DFT results

Crystal; Symmetry; System; Method; Remark; Result
monoclinic AlV₃O₉; C2/c; F-for-O substitution (F_{O}), site 8f at 0.17 0.04 0.85; r²SCAN with HSE06 band edges; further charges may be stable; "unpaired electron number in the q = +1 state 0.00; unpaired electron number in the q = 0 state 1"
ferroelectric orthorhombic HfO₂; -; La–La defect pair (La_{Hf}–La_{Hf}); hybrid DFT (HSE06); "the host may rearrange around La_Hf–La_Hf(+2); the host may rearrange around La_Hf–La_Hf(+1)"; "transition level ε(2+/+) measured from the VBM 0.47 eV; transition level ε(2+/+) measured down from the CBM 5.61 eV"
monoclinic SnTeS₄; P2/m; -; r²SCAN+rVV10; -; "Sn–S nearest-neighbor distance 2.58 Å; Te–S nearest-neighbor distance 2.67 Å"
Cr3IrN; Pm-3m; (110) surface, ending in half a plane of Cr over CrIrN; DFT (r2SCAN); -; mean of the two principal surface stresses (tension positive) 0.2 N/m